[ωB97M-V without VV10//ωB97X-D3(BJ)] gaseous SeI, name: selenium monoiodide: net dipole moment = 0.23 D
[ωB97M-V without VV10//ωB97X-D3(BJ)] gaseous FeCp(NH2), name: amido(cyclopentadienyl)iron: net dipole moment = 0.18 D
[PBE0-D3(BJ)] gaseous GaMe3(C2H4): permanent electric dipole moment = 1.54 D, orbital energy of the HOMO = -7.15 eV, theoretical H-L gap = 6.46 eV, zero-point vibrational correction = 420.2 kJ mol⁻¹, standard-state entropy at 298 K = 450 J/(mol K), harmonic frequency of the strongest IR band = 1007 cm⁻¹
[scalar-relativistic r2SCAN] an isolated pair of neutral Sc and Sb atoms, lowest electronic state found, positive if the Sb end is positive: μ at 0.6 Å separation = -3.47 D, μ at 0.7 Å separation = -1.91 D, μ at 0.8 Å separation = -2.69 D, μ at 0.9 Å separation = -4.76 D, μ at 1 Å separation = -5.50 D, μ at 1.1 Å separation = -5.53 D